Simulation summary

Ti₆HfNb₂In₃ (Cmmm), +2.4% biaxial strain in the (001) plane, other dimensions held / PET-OMat-S (machine-learned potential) (remark: without LO-TO splitting) / highest optical phonon frequency at Γ: 220 cm⁻¹
PdCu₂ (C2/m), -1.2% uniaxial strain along [100] / MEAM (force field) (remark: without LO-TO splitting) / highest optical phonon frequency at Γ: 216 cm⁻¹
PdPt₂Bi₂ (R3̄m), -1% biaxial strain in the (0001) plane / SevenNet-0 (machine-learned potential) (remark: without LO-TO splitting) / highest optical phonon frequency at Γ: 132 cm⁻¹
bismuth indate (BiInO₃) (Pna2₁), +1% biaxial strain in the (010) plane / PET-OMat-S (machine-learned potential) (remark: without LO-TO splitting) / highest optical phonon frequency at Γ: 543 cm⁻¹
Zr₂Ta₃Ir (R3̄m) / GGA-PBEsol (remark: without LO-TO splitting) / highest optical phonon frequency at Γ: 249 cm⁻¹
Zn₂SnGeP₄ (I4̄), +1.2% shear strain between [100] and [001] / GGA-PBEsol (remark: without LO-TO splitting) / highest optical phonon frequency at Γ: 367 cm⁻¹
GaB2P3 (Imm2) / MACE-MPA-0 (machine-learned potential) (remark: without LO-TO splitting) / highest optical phonon frequency at Γ: 482 cm⁻¹
InGa₂Al₂P₅ (Imm2) / GFN1-xTB (tight binding) (remark: without LO-TO splitting) / highest optical phonon frequency at Γ: 399 cm⁻¹
CuCd2AlSe4 (I-42m) / GGA-PBEsol (remark: without LO-TO splitting) / highest optical phonon frequency at Γ: 337 cm⁻¹
SrAgAs (P6₃/mmc) / r2SCAN meta-GGA (remark: without LO-TO splitting) / highest optical phonon frequency at Γ: 175 cm⁻¹
Sn₃GeS₂Se₆ (P3m1) / SevenNet-0+D3(BJ) (machine-learned potential) (remark: without LO-TO splitting) / highest optical phonon frequency at Γ: 277 cm⁻¹
Ba₂SrCa (P4mm) / PET-MAD-S 1.6 (machine-learned potential) (remark: without LO-TO splitting) / highest optical phonon frequency at Γ: 123 cm⁻¹